Computed values

* C-doped W Σ5(310) grain boundary (interstitial site 1, 2× cell): PET-MAD (a learned potential) energy of segregation per defect -2.97 eV, GB energy 0.647 J/m², GB excess volume 0.388 Å